cubic Al$_8$SbAs$_7$ (F$\bar{4}$3m), interstitial Ru, chemically ordered alloy, growth conditions giving the lowest formation energy, Δμ(Ru) = -1.22 eV with respect to elemental Ru; r²SCAN with HSE06 band edges (remark: a lower state may be missing; not checked against measurements); defect formation energy of the +2 charge state for E$_F$ at the valence band edge: 2.02 eV; defect formation energy of the +1 charge state for E$_F$ at the valence band edge: 2.46 eV; defect formation energy of the 0 charge state for E$_F$ at the valence band edge: 3.35 eV; defect formation energy of the -1 charge state for E$_F$ at the valence band edge: 5.33 eV; defect formation energy of the -2 charge state for E$_F$ at the valence band edge: 7.12 eV; defect formation energy E^f for a mid-gap Fermi level: 3.29 eV
the reaction Mo(cyclo[C(CH2)CHCHCHCHCH])(PhMe)* → Mo(PhMe)* + cyclo[C(CH2)CHCHCHCHCH]* on Mo(110); harmonic transition-state theory on r²SCAN+rVV10//rev-vdW-DF2 (remark: the same calculation in rev-vdW-DF2 missed its lab check on barriers; an adsorbate's ring lies on the surface, and has nearly left its metal); log10 k$_f$(200 °C) in s⁻¹: 6.3; log10 k$_f$(300 °C) in s⁻¹: 7.5; log10 k$_f$(400 °C) in s⁻¹: 8.4; log10(k$_{rev}$/s⁻¹) at 300 °C, per site at unit coverages: 2.6
a-InGaZnO (In:Ga:Zn = 4:1:1), Zn atom (bonded to 5 O; to 4 O without the defect; 2.70 Å from the defect) at interstitial H (charge -1; as a hydroxyl; nearest metals Zn at 2.4 Å, In at 2.5 Å, Zn at 2.7 Å, In at 2.8 Å and In at 3.0 Å); HSE06 on r²SCAN geometries (remark: such values missed their lab check; a learned potential made the glass; it may ionize in a larger cell; metals trap two of the electrons, and in HSE06 such forms are almost never as stable as charge +1); ⁶⁷Zn C_Q: 8.5 MHz
the reaction MoOI* → MoI* + O* on Si-terminated Mo5Si3(110); harmonic transition-state theory on rev-vdW-DF2 (remark: this method missed its lab check on barriers); log10 k$_f$(200 °C) in s⁻¹: 7.5; log10 k$_f$(300 °C) in s⁻¹: 8.4; log10 k$_f$(400 °C) in s⁻¹: 9.0; log10(k$_{rev}$/s⁻¹) at 300 °C, per site at unit coverages: 8.0
antiparallel bilayer of H-WTe2 on GaS in AbbA CbC stacking, atomic planes listed from the bottom, A/B/C for anions, layers strained to share one in-plane unit cell; HSE06 on r²SCAN+rVV10 geometries (remark: not checked against measurements); VBM at K relative to the vacuum level above: -5.016 eV; projected weight of the highest-energy valence band state on layer 1 from the bottom: 0.00 %; projected weight of the highest-energy valence band state on layer 2 from the bottom: 100 %; vacuum-aligned CBM at K (top-side vacuum reference): -3.615 eV; fraction of the CBM state localized on layer 1 from the bottom: 0.00 %; fraction of the CBM state localized on layer 2 from the bottom: 100 %
gas-phase oxygen transfer Rh(Me-amd)(CO)2 + N2O → RhO(Me-amd)(CO)2 + N2, Me-amd: N,N'-dimethylacetamidinate; ωB97X-D3(BJ); Rh partial charge in the first reactant (Hirshfeld scheme): 0.22 e; second reactant's reacting N–O bond length: 1.18 angstrom; Mayer bond order (MBO) of the reactive N–O bond in the second reactant: 1.74; Hirshfeld partial charge on N at the reaction site of the second reactant: 0.22 e
the reaction HCOOH* → HCO* + OH* on Ir(211) precovered with 1.8 CH2CHCH2 per nm², 1.09 nm² cell; harmonic transition-state theory on r²SCAN+rVV10//rev-vdW-DF2 (remark: the same calculation in rev-vdW-DF2 missed its lab check on clean surfaces' barriers); log10 k$_f$(200 °C) in s⁻¹: 7.2; log10 k$_f$(300 °C) in s⁻¹: 8.1; log10 k$_f$(400 °C) in s⁻¹: 8.7; log10(k$_{rev}$/s⁻¹) at 300 °C, per site at unit coverages: 0.4
clean, dimerized Si$_{0.5}$Ge$_{0.5}$(100) with p(2x2) dimer buckling, N atom (in C9H17HfN2; bonded to 2 C and Hf; one of 2 alike) of reacted HfCp(NMe2)3 (split into C9H17HfN2 (on Ge) and C2H6N (on Si)), adsorption density 0.82 nm⁻²; r²SCAN on r²SCAN+rVV10 geometries (remark: one random arrangement of the alloy; other products may be lower); net Bader charge of the nitrogen atom in the ground state: -1.28 e; Q$_{Bader}$ of N (final state, incl. core-hole charge): -1.21 e; Bader electrons gained by the adsorbate upon core-hole creation (overestimates the charge transfer): 0.25; CLS_max − CLS_min for N 1s over like atoms (initial state): 0.19 eV
hexagonal La$_2$O$_3$ (P$\bar{3}$m1), Cu substitutional on La, net magnetization 1 μB (q = +1), 0 μB (q = 0); DD-r²SCAN (remark: it has rearranged away from the named sites; the same atoms are lower as another defect; such values missed their lab check); photon energy of vertical emission on electron capture at charge +1, if radiative: 3.63 eV; E$_{opt}$ (vertical), electron photoionization to the conduction band from charge 0: 5.87 eV
model structure 3 for the SiO$_2$-on-Si(001) system, added Cl atom (bonded to 1 Si at 2.03 Å; 5.5 Å into the amorphous SiO2 from the interface) at an O dangling bond (backed by one Si) with Cl in place of the O (charge 0; 5.5 Å into the amorphous SiO2 from the interface) in a stack; PBEsol ΔSCF on HSE06 geometries (remark: atoms' shifts narrowly missed their lab check; one small model of the interface); Cl 2p3/2 peak position in binding energy (zero at the Si VBM, one-point experimental calibration): 199.94 eV
β-Si3N4(0001) with 6.0 NH2 and 6.0 NH per nm², reaction Ta-N-H* + Ti(NMe2)4 → Ta-N-Ti(NMe2)3* + HNMe2 (next cycle's ligand exchange; following N-H* + TaCl5 → N-TaCl4* + HCl and then N-TaCl4* + NH3 → N-TaCl3(NH2)* + HCl and then N-TaCl3(NH2)* + NH3 → N-TaCl2(NH2)2* + HCl and then N-TaCl2(NH2)2* + NH3 → N-TaCl(NH2)3* + HCl and then N-TaCl(NH2)3* + NH3 → N-Ta(NH2)4* + HCl; the grafted Ta is bonded to one NH of the surface), 1.50 nm² cell; rev-vdW-DF2//r²SCAN+rVV10 (remark: not checked against measurements); adsorption energy prior to reaction (negative values indicate binding): -0.69 eV; reaction energy ΔE at the best site sampled, with reactants and products at infinite separation: -0.54 eV
free-standing (011) slab of polar orthorhombic (Pca21) ZrO$_2$ with 8 cation layers, c as the polar axis, 1×2 slab, 1 O²⁻ removed from the negative side and placed on the positive side in each 76 Å² cell; r²SCAN on r²SCAN+rVV10 geometries (remark: not checked against measurements; the bare film is only metastable); ΔE per added surface charge pair vs. the bare slab (ΔE < 0 is favorable): -1.310 eV
gas-phase ion-pair formation e⁻ + V(OH)(OEt)3 → V(OH)(OEt)2⁺ + OEt⁻ + e⁻; ωB97M-V//ωB97X-D3(BJ) (remark: not checked against measurements); thermochemical reaction threshold ΔE(0 K): 8.66 eV
bond-breaking step Ru(CH$_2$CHCHCH$_2$)(CO)$_3$* → Ru(CH$_2$CHCHCH)(CO)$_3$* + hydrogen adatom on ruthenium (0001) with a preadsorbed CH$_2$CHCHCH$_2$ density of 1.9 nm⁻², lateral cell area: 1.59 nm²; harmonic transition-state theory on optB88-vdW//rev-vdW-DF2 (remark: the same calculation in rev-vdW-DF2 missed its lab check on clean surfaces' barriers; may be too fast, as any rise to the separated fragments isn't counted); log10 of the reactive uptake coefficient at 300 °C, excluding site blocking by the layer: 0.0
wurtzite AlN, Pt substitutional on Al, charge -1, spin 1, about Cs symmetry, nucleus: Al with 4 N at 1.85 to 1.91 Å, 3.03 Å from the atom with the most spin; HSE06; quadrupole coupling constant C$_Q$(²⁷Al): -4.69 MHz; quadrupole asymmetry parameter: 0.79; net unpaired spin inside the atomic Voronoi polyhedron: 0.003 electrons; l = 0 projected spin population in the atom's PAW sphere: -0.001 electrons; integrated p spin density inside the atomic PAW sphere: -0.001 electrons; N$_d$↑ − N$_d$↓ in the atom's PAW sphere: 0.001 electrons
OH-terminated amorphous SiO$_2$ (4.1 OH nm⁻²), band of the torsion of OH bonded to Si (one mode per cell) at the reacting site after the step O-H* + HfCl4 → O-HfCl3* + HCl, A$_{cell}$ = 1.5 nm²; r²SCAN+rVV10 (remark: not checked against measurements; one small patch, and a learned potential made the glass; the product may have lower forms; less sure, as it couples to atoms that were held); integrated IR absorption intensity per cell, polarised along the surface normal: 0.0 km/mol
monoclinic HfO2 (P21/c), Sr on Hf's site next to Ti on Hf's site, charge -1, spin 1/2, about C1 symmetry, nucleus: O with 3 Hf at 2.05 to 2.12 Å, 2.68 Å from the atom with the most spin; HSE06 (remark: this charge is never the stable one); a$_{iso}$(¹⁷O): -5.62 MHz; anisotropic ¹⁷O hyperfine coupling constant b (A∥ = a + 2b): -4.18 MHz; net unpaired spin inside the atomic Voronoi polyhedron: 0.023 electrons; l = 0 projected spin population in the atom's PAW sphere: 0.001 electrons; integrated p spin density inside the atomic PAW sphere: 0.020 electrons
polar orthorhombic (Pca21) Hf$_{0.5}$Zr$_{0.5}$O$_2$ with Ba on 3.12% of the cation sites and compensating vacancies on 1.56% of the O sites, uniform cation-plane-crossing switching path through Pbcm (oxygen crosses), (111) film, ε$_{biax}$ = -3%, one quasirandom Zr$_{16}$Hf$_{15}$BaO$_{63}$ cell; PBEsol (remark: not checked against measurements); switching barrier E$_b$: 112.2 meV per formula unit; energy difference between the reversed and initial states at fixed dopant positions: -7.8 meV per formula unit; P$_s$ = ΔP/2 along the c axis: 61.2 μC cm⁻²
gaseous Ir(OAc)2, name: bis(acetato)iridium; binary-encounter-Bethe (BEB) theory on G0W0 levels//ωB97X-D3(BJ) (remark: not checked against measurements); total electron-impact ionization cross section at 70 eV: 22.7 Å²; total electron-impact ionization cross section at 100 eV: 22.7 Å²; total electron-impact ionization cross section at 200 eV: 18.8 Å²; total electron-impact ionization cross section at 500 eV: 11.4 Å²; total electron-impact ionization cross section at 1000 eV: 7.02 Å²
gaseous c-Si6H12, name: cyclohexasilane; G0W0@ωB97X-D3(BJ)//ωB97X-D3(BJ); negative of the energy of occupied level 1 relative to vacuum, counted from the highest, degenerate levels grouped: 9.7 eV; negative of the energy of occupied level 2 relative to vacuum, counted from the highest, degenerate levels grouped: 9.9 eV; negative of the energy of occupied level 3 relative to vacuum, counted from the highest, degenerate levels grouped: 11.0 eV; negative of the energy of occupied level 4 relative to vacuum, counted from the highest, degenerate levels grouped: 11.5 eV; negative of the energy of occupied level 5 relative to vacuum, counted from the highest, degenerate levels grouped: 12.3 eV; negative of the energy of occupied level 6 relative to vacuum, counted from the highest, degenerate levels grouped: 12.7 eV
reaction 5 Ti(CH3)2Cp2(g) + 3 SiH3CH3(g) → Ti5Si3(s) + 10 CpH(g) + 13/2 C2H4(g) + 6 H2(g); r²SCAN+rVV10//rev-vdW-DF2 (remark: this method missed its lab check, putting depositions too far uphill); ΔE$_{elec}$ of reaction: 12.96 eV; Gibbs free energy change at 200 °C for gaseous reactants and products each at 1 bar: 2.19 eV; Gibbs free energy change at 300 °C for gaseous reactants and products each at 1 bar: 0.16 eV; Gibbs free energy change at 400 °C for gaseous reactants and products each at 1 bar: -1.83 eV
zincblende GaSb, interstitial Pt, atoms exchanged with reservoirs of the pure elements; rev-vdW-DF2 with HSE06 band edges (remark: an unsure finite-size correction; a lower state may be missing; not checked against measurements); defect formation energy E^f for a mid-gap Fermi level: 1.21 eV; q minimizing the formation energy E$_f$(q) at E$_F$ = E$_g$/2 above the VBM: 0.00 e
amorphous In-Zn oxide (In:Zn = 1:5), O atom (bonded to 2 In and 2 Zn; 3.82 Å from the defect) at an O vacancy with one H 4.0 Å away (charge -1; as H on metal; the missing O was bonded to 4 Zn; the metals nearest to the vacant site are In at 1.9 Å, Zn at 2.0 Å, Zn at 2.0 Å, Zn at 2.0 Å and In at 3.2 Å); r²SCAN (remark: not checked against measurements; a learned potential made the glass; it may ionize in a larger cell; metals trap two of the electrons, and in HSE06 such forms are almost never as stable as charge +1; without the cell's charged background, about 0.2 eV higher per unit of positive charge; with the core hole its sign may differ); O 1s binding energy shift in the initial-state approximation, relative to the O mean in the pristine film: -0.40 eV; initial-state contribution to the O 1s binding energy shift, referenced to the same atom with no defect present: -0.34 eV
P42/nmc tetragonal Hf$_{0.25}$Zr$_{0.75}$O$_2$ containing 6.25% titanium on the metal sites, no applied stress, one SQS realization with cell contents Zr$_{23}$Hf$_7$Ti$_2$O$_{64}$; LDA (remark: not checked against measurements); min(a$_{pc}$, b$_{pc}$, c$_{pc}$): 5.013 angstrom; intermediate pseudo-cubic cell parameter: 5.018 angstrom; pseudocubic long-axis length: 5.104 angstrom
CCCCC* → CCC* + C2* on the Al/Cu-terminated θ-CuAl$_2$(101) surface; optB88-vdW//rev-vdW-DF2 (remark: the same calculation in rev-vdW-DF2 missed its lab check; the surface itself rearranges); E$_a$ from the adsorbed reactant: 1.57 eV
gaseous Al(NH2)3, name: triamidoaluminium; binary-encounter-Bethe (BEB) theory on G0W0 levels//ωB97X-D3(BJ) (remark: not checked against measurements); ionization rate constant K$_{iz}$ for Maxwellian electrons at T$_e$ = 2 eV: 4e-16 m³/s; ionization rate constant K$_{iz}$ for Maxwellian electrons at T$_e$ = 3 eV: 2.9e-15 m³/s; ionization rate constant K$_{iz}$ for Maxwellian electrons at T$_e$ = 5 eV: 1.7e-14 m³/s; ionization rate constant K$_{iz}$ for Maxwellian electrons at T$_e$ = 10 eV: 8.4e-14 m³/s
(001)-oriented polar orthorhombic Hf$_{0.5}$Zr$_{0.5}$O$_2$ film (space group Pca2_1) between two short-circuited RuAl(110) electrodes, film 8 cation planes thick, ordered alloy, RuAl (CsCl type) coherently strained to the film, abrupt single-domain model, polarization relative to cubic fluorite, top interface with 1/2 O added per outermost cation, polarized away from the top interface; PBEsol with a finer k-mesh on r²SCAN+rVV10 geometries (remark: the same calculation in HSE06 missed its lab check); Φ$_n$ (P pointing away from the interface): 1.40 eV; φ$_{Bn}$ at the interface where P points from the film into the electrode: 1.45 eV; hole barrier height for polarization directed away from the interface: 2.65 eV; φ$_{Bp}$ at the interface where P points from the film into the electrode: 2.60 eV
the reaction Ni(CH2CHCH2)* → Ni* + CH2CHCH2* on Si-terminated NiSi2(111) precovered with 15.6 Ni per nm², 1.15 nm² cell; optB88-vdW//rev-vdW-DF2 (remark: the same calculation in rev-vdW-DF2 missed its lab check on clean surfaces' barriers; the saddle has no imaginary mode on a rigid slab; DFT didn't follow the whole path; the clean surface's value is doubtful; it binds differently on the clean surface); ΔE$_a$,app (covered − clean), with gas-phase reference states: 1.13 eV
bare Pd(111), adsorbed atomic O, coverage 0.95 per nm²; r²SCAN on r²SCAN+rVV10 geometries; work function with the adsorbate present: 5.40 eV
gas-phase dissociative ionization e⁻ + VCp(OH) → V(OH) + Cp⁺ + 2 e⁻; ωB97M-V//ωB97X-D3(BJ) (remark: not checked against measurements; unsure, as CCSD(T) disagrees); thermochemical reaction threshold ΔE(0 K): 12.90 eV
clean strained-Si (001) surface (2×1, −1.5% in-plane strain), reaction Ga (adatom) + Si (top layer) → Ga (top layer) + Si (adatom) (an adatom's exchange into the top layer), lateral cell area of 2.29 nm²; transition-state theory on HSE06-D3(BJ)//r²SCAN+rVV10 (remark: not checked against measurements; its electronic state is in doubt); log10(k/s⁻¹) at 400 °C: -0.2; log10(k/s⁻¹) at 600 °C: 2.8; log10(k/s⁻¹) at 800 °C: 4.7; log10(k/s⁻¹) at 1000 °C: 6.0
reaction Co(acac)2(g) + 6 O2(g) → Co(s) + 6 CO2(g) + 4 CO(g) + 7 H2(g), acac: acetylacetonate; ωB97M(2) with measured sublimation enthalpies (remark: the same calculation in ωB97M-V missed its lab check); heat of reaction at 298 K (ΔH): -20.57 eV